Sc3RuC4/ZnO(000-1) interface by r2SCAN → interface energy -4.64 J/m²
SnSe(111) [Cmcm] on Sr2SnS4(010) by r2SCAN+rVV10 with HSE06 band edges → valence offset (film less substrate) 1.56 eV, conduction offset (film less substrate) -1.54 eV